ScTiRh [P4/nmm] by r²SCAN -> mass per unit volume 6.117 g/cm3, ⟨d_NN⟩ 2.703 Å, lattice parameter a 3.064 Å, lattice parameter c 11.32 Å, Rh-site bond length averaged over the 13 nearest neighbours 2.873 Å
Mg₂TiO₄ [C2/m, no. 12] by HSE06 -> mass per unit volume 3.301 g/cm3, ⟨d_NN⟩ 1.937 Å, lattice parameter a 10.91 Å, b 3.139 Å, lattice parameter c 4.976 Å, angle between the a and c axes of the conventional cell 108.7 ° [lab value: Mg2TiO4 (Fd-3m): density = 3.52 g/cm³ (single crystal, synthetic octahedral crystals, specific gravity)]
MgZn₂Sb₂ [P3̄m1, no. 164] by r²SCAN -> mass per unit volume 5.648 g/cm3, ⟨d_NN⟩ 2.770 Å, lattice parameter a 4.333 Å, lattice parameter c 7.208 Å, Sb-site bond length averaged over the 7 nearest neighbours 2.852 Å
AgCuS [P6₃/mmc, no. 194] by r²SCAN -> mass per unit volume 6.824 g/cm3, ⟨d_NN⟩ 2.482 Å, lattice parameter a 3.908 Å, lattice parameter c 7.485 Å, Ag-site bond length averaged over the 12 nearest neighbours 2.932 Å [lab value: AgCuS (stromeyerite, Cmcm): density = 6.194 g/cm³ (X-ray density)]